r2SCAN with half a core hole predicts that an O atom (of a hydroxyl; neighbours In at 2.19 Å (which has 6 O), In at 2.20 Å (5 O), In at 2.29 Å (5 O); H at 0.997 Å; 1.0 Å from the defect) at interstitial H (charge +1; as a hydroxyl; nearest metals In at 2.5 Å, In at 2.7 Å, In at 2.7 Å, Zn at 2.7 Å and Ga at 2.7 Å) in InGaZnO4 quenched into the amorphous state at 3 K ps⁻¹ (broadening = 1 eV, energy calibrated to expt. ZnO peak) (remark: not checked against measurements; a learned potential made the glass) has an oxygen K-edge photoabsorption cross section at peak 1 of 2 of 1.04 Mb and an absolute height of the 2nd of 2 peaks in the oxygen K-edge absorption spectrum of 1.98 Mb.